Within CCSD(T)//ωB97X-D3(BJ), gaseous ReMe3 (name: trimethylrhenium) (remark: not checked against measurements) is found to have an IE_ad of 6.55 eV, a vertical EA of 0.41 eV, an adiabatic electron affinity E$_{ea}$ of 0.72 eV and an anion vertical electron detachment energy (VEDE) of 1.17 eV. Within ωB97M-V//ωB97X-D3(BJ), gaseous TiFCl2 (name: dichlorofluorotitanium) is found to have a change in cation energy upon geometry optimization from the neutral structure of -0.32 eV and an anion relaxation energy (E$_{relaxed}$ − E$_{neutral}$ geometry) of -0.40 eV. Within PBEsol + Boltzmann transport with a constant mean free path, Pt$_{3}$Bi$_{2}$S$_{2}$ (No. 199) (r2SCAN structure) (remark: not checked against measurements) is found to have a transverse orbital magnetoresistance ratio averaged over three axes for field times mean free path of 100 T nm of 1.3 %, a transverse orbital magnetoresistance ratio averaged over three axes for field times mean free path of 1000 T nm of 49 %, an orbital Δρ/ρ (B ∥ I, three-axis average, Bℓ = 100 T nm) of 0.65 % and an orbital Δρ/ρ (B ∥ I, three-axis average, Bℓ = 1000 T nm) of 22 %. Within LAK on r2SCAN geometries, a Ga atom (bonded to 4 O; 3.52 Å from the defect) at an O vacancy (charge 0; the missing O was bonded to 1 In and 3 Zn; nearest metals In at 1.7 Å, Zn at 2.0 Å, Zn at 2.3 Å, Zn at 2.5 Å and Zn at 3.4 Å) in a-In–Ga–Zn–O with cation ratio In:Ga:Zn = 3:1:2 (remark: such values missed their lab check; a learned potential made the glass; it may ionize in a larger cell) is found to have a nuclear quadrupole coupling constant C_Q of ⁷¹Ga of 14.2 MHz. Within PBE0-D3(BJ) on r2SCAN+rVV10 geometries, the reaction Na-O + H2O → Na-OH + H-O of one molecule with one Na-O bond in Na$_{2}$Si$_{2}$O$_{5}$ (amorphous) (at one 2.23 Å bond picked as typical, with the attacked Na bonded to 5 O, and the leaving O to 1 Si and 3 Na at angles of 97°, 97° and 134° to the bond) (remark: the same calculation in r2SCAN+rVV10 missed its lab check on reaction energies; a learned potential made the glass; other bonds change too; the search is unsure in glasses with a metal; the attacked bond doesn't fully break) is found to have a net reaction energy E$_{rxn}$ (reference: molecule in vacuum and empty glass matrix, negative values favorable) of 0.49 eV. Within scalar-relativistic r2SCAN, an isolated neutral Ti–Sr atom pair (lowest electronic state found, the interaction energy over the bare nuclei's repulsion) (remark: not checked against measurements) is found to have a Coulomb screening factor for atoms 0.25 Å apart of 0.184, a Coulomb screening factor for atoms 0.3 Å apart of 0.145, a Coulomb screening factor for atoms 0.35 Å apart of 0.117, a Coulomb screening factor for atoms 0.4 Å apart of 0.0920, a Coulomb screening factor for atoms 0.45 Å apart of 0.0734 and a Coulomb screening factor for atoms 0.5 Å apart of 0.0598. Within PBEsol (partly with r2SCAN force constants) + T-matrix and Boltzmann transport, In on a lattice site in diamond cubic silicon (charge -1, no free-carrier scattering) (remark: the same calculation in r2SCAN missed its lab check on dopants that give free carriers) is found to have a κ$_{ph}$ (T = 300 K, n$_{def}$ = 1 × 10¹⁷ cm⁻³) of 130 W m⁻¹ K⁻¹, a κ$_{ph}$ (T = 300 K, n$_{def}$ = 1 × 10¹⁸ cm⁻³) of 125 W m⁻¹ K⁻¹, a lattice thermal conductivity (LTC) with 1 × 10^19 defects/cm^3 at T = 300 K of 106 W m⁻¹ K⁻¹, a lattice thermal conductivity at 300 K for a defect concentration of 1 × 10²⁰ cm⁻³ of 61.6 W m⁻¹ K⁻¹ and a lattice thermal conductivity at 300 K for a defect concentration of 1 × 10²¹ cm⁻³ of 22.3 W m⁻¹ K⁻¹. Interstitial Cl (Cl$_{i}$) diffusion in c-boron arsenide (path: the lowest for long-range travel, charge +1) was studied in r2SCAN (remark: not checked against measurements), where its minimum eigenvalue of ΔP$_{ij}$ = P$_{ij}$(saddle) − ⟨P$_{ij}$(ground state)⟩, averaged over orientations, P being the elastic dipole tensor (positive for expansion) equals -6.1 eV, its intermediate principal component of the activation elastic dipole, saddle point minus orientation-averaged ground state (positive if it expands the crystal) equals -3.9 eV and its maximum eigenvalue of the elastic dipole difference P$_{saddle}$ − ⟨P$_{gs}$⟩, with ⟨ ⟩ the average over orientations (positive = expansive) equals 15.0 eV. Within transition-state theory on rev-vdW-DF2//r2SCAN+rVV10, the reaction O-[C3H9Si]* + Hf(MeCp)2Me(OMe) → O-Hf(MeCp)2(OMe)* + [C3H9Si]Me (Hf(MeCp)2Me(OMe) = methoxo(methyl)bis(methylcyclopentadienyl)hafnium) at a full inhibitor layer of (dimethylamino)trimethylsilane (bound by SiMe3(NMe2) + H* → SiC3H9* + C2H7N; 2.5 per nm²) on amorphous HfO2 with 6.7 OH per nm² (1.19 nm² cell, gas at 10 Pa) (remark: not checked against measurements; a higher saddle may lie on the way; a spectator ligand has slipped on or left its metal; an unconfirmed saddle; one patch of a glass that a learned potential made; with estimated vibrations) is found to have a lg(r$_{net}$ / s⁻¹) per site, competing pathways excluded, T = 150 °C of -40.1, a lg(r$_{net}$ / s⁻¹) per site, competing pathways excluded, T = 250 °C of -33.2 and a lg(r$_{net}$ / s⁻¹) per site, competing pathways excluded, T = 350 °C of -28.5. SnHF⁻ formation by electron attachment to gas-phase SnHF$_{2}$ with loss of a neutral fluorine atom was studied in r2SCAN-D4//ωB97X-D3(BJ) (remark: not checked against measurements), where its thermochemical threshold at 0 K equals 2.43 eV. Within HSE06, an O substitutional on F in rutile magnesium fluoride (No. 136) (remark: not checked against measurements) is found to have a lowest stable defect charge state of -1 e. Within rev-vdW-DF2//r2SCAN+rVV10, the etch step (*O)2SiF2 + CF2(g) → (*O)SiF2-CF2-*O (CF2 inserting into the Si-O back bond; once the site has reacted with 1 HF) on α-cristobalite SiO2(101) with 4.9 single silanols per nm² (1.63 nm² cell) (remark: r2SCAN+rVV10 missed its lab check on barriers) is found to have an E(TS) − E(adsorbed state) of 0.61 eV, an E$_{TS}$ relative to the separated reactants of 0.22 eV and an E$_{a}$,rev of 1.17 eV. Within rev-vdW-DF2, AlMe3 adsorbed on TiN(111), with a full layer of O in the places of the next N, and H on one O in three (coverage 1.08 per nm², intact) (remark: an idealized termination) is found to have a shortest Al(adsorbate)-O(surface) bond length of 1.94 Å. One impact of a neutral 14 eV Ar atom on graphite(0001) (incident at 45° from the normal, on a line that passes 2.00 Å from C at the top and 1.01 Å from C at the top, slab at 0 K, depths below the host's highest atom, negative above it) was studied in r2SCAN molecular dynamics (remark: one trajectory, not a mean), where its distance from the impinging particle to its closest neighbor after 1.3 fs of simulation time equals 3.47 Å, its distance from the impinging particle to its closest neighbor after 9.2 fs of simulation time equals 3.02 Å, its distance from the impinging particle to its closest neighbor after 17.2 fs of simulation time equals 2.67 Å, its distance from the impinging particle to its closest neighbor after 25.3 fs of simulation time equals 2.47 Å, its distance from the impinging particle to its closest neighbor after 34.4 fs of simulation time equals 2.11 Å and its distance from the impinging particle to its closest neighbor after 38.6 fs of simulation time equals 2.04 Å. an intermediate of the gas-phase ligand exchange WCl6 + BH3 → WHCl5 + BH2Cl (singlet, with both the old and the new bonds) was studied in PBE0-D3(BJ)//ωB97X-D3(BJ) (remark: not checked against measurements), where its H(298 K) − ΣH(free reactants, 298 K) equals -59.0 kJ/mol. A Zn atom (bonded to 5 O; 3.72 Å from the defect) at an O vacancy holding two H (charge 0; as two H on metals; the missing O was bonded to 1 Ga and 3 Zn; nearest metals Ga at 1.9 Å, Zn at 2.0 Å, Zn at 2.0 Å, Zn at 2.3 Å and Ga at 3.4 Å) in a-In–Ga–Zn–O with cation ratio In:Ga:Zn = 1:3:6 was studied in LAK on r2SCAN geometries (remark: such values missed their lab check; a learned potential made the glass), where its electric quadrupole interaction constant C_Q(⁶⁷Zn) equals 12.0 MHz. A Hg substitutional on Si in zinc-blende Si$_{0.5}$Ge$_{0.5}$ (an ordered alloy, net spin 3 μB at charge +1 and 2 μB at charge 0) was studied in HISS (remark: the spin is unsure; such values missed their lab check), where its Franck–Condon energy E$_{FC}$ in final charge state +1, from the ground-state geometry of initial charge state 0 equals 0.13 eV, its mean number of phonons emitted (Huang–Rhys factor) on relaxing in charge state +1 from the charge 0 geometry equals 8.7, its effective phonon energy ħΩ in charge state +1, along the +1/0 configuration coordinate equals 15 meV, its Franck–Condon energy E$_{FC}$ in final charge state 0, from the ground-state geometry of initial charge state +1 equals 0.15 eV, its mean number of phonons emitted (Huang–Rhys factor) on relaxing in charge state 0 from the charge +1 geometry equals 8.6 and its effective phonon energy ħΩ in charge state 0, along the +1/0 configuration coordinate equals 17 meV. Within a collision-limit estimate on ωB97M(2)//PBE0-D3(BJ) with Lindemann falloff, the gas-phase reaction CoH(PF3)4 → Co(PF3)4 + H (remark: not checked against measurements; far from the other functionals) is found to have a log10 of the upper-bound rate coefficient in s⁻¹ (300 °C, 100 Pa N$_{2}$ buffer gas) of -14.6. a free-standing (111) slab of monoclinic (P21/c) ZrO$_{2}$ with 6 cation layers (bare) was studied in r2SCAN+rVV10 (remark: not checked against measurements; the k-mesh can miss a band edge), where its VBM depth below the mean vacuum level of the two faces equals 7.12 eV, its χ (mean of both faces) equals 2.96 eV and its calculated bandgap (counting any surface states) equals 4.16 eV. gaseous Mo(dmae)2 (name: bis(2-dimethylaminoethoxo)molybdenum) was studied in r2SCAN-D4//ωB97X-D3(BJ) (remark: a ground state's spin is unsure), where its triplet–quintet electronic energy gap, E(triplet) − E(quintet) equals 0.24 eV. Within r2SCAN, ceria (No. 225) (fluorite-type structure, in tension along [111], other stresses relaxed) is found to have a d(Ce–O) of the most stretched bond at tensile strain ε = 12.5% of 2.670 Å, a d(Ce–O) of the most stretched bond at tensile strain ε = 15% of 2.741 Å, a d(Ce–O) of the most stretched bond at tensile strain ε = 17.5% of 2.814 Å and a d(Ce–O) of the most stretched bond at tensile strain ε = 20% of 2.886 Å. The reaction O-H* + butanal → O-(butanal·H)* on amorphous TiO$_{2}$ film surface with an areal OH density of 4.1/nm² (1.46 nm² cell) was studied in r2SCAN+rVV10 (remark: one patch of a glass that a learned potential made), where its QTAIM charge of the reacting H atom at the transition state equals 0.63 e and its QTAIM charge of the reacting C atom at the transition state equals 0.99 e. Within HSE06 on r2SCAN geometries, an In atom (bonded to 5 O; 3.29 Å from the defect) at an O vacancy holding one H (charge +1; as H on metal; the missing O was bonded to 3 In; nearest metals In at 2.1 Å, In at 2.3 Å, In at 2.6 Å, In at 2.9 Å and In at 3.3 Å) in a-In–Ga–Zn–O with cation ratio In:Ga:Zn = 5:1:6 (remark: such values missed their lab check, which had only other elements; a learned potential made the glass) is found to have a C_Q (e²qQ/h) of ¹¹⁵In of -132 MHz. Within PBE0-D3(BJ)//ωB97X-D3(BJ), the gas-phase dissociative electron attachment e⁻ + B(SH)2 → B(SH)⁻ + SH (remark: not checked against measurements) is found to have a thermochemical threshold at 0 K of 3.11 eV.